Calculated properties

With PBEsol, we obtain for Al1 In5 N6 (space group No. 157) a calculated min. direct gap of 0.352 eV.
With HSE06@PBE, we obtain for carbon dioxide (CO2) (space group No. 33) a calculated min. direct gap of 10.35 eV.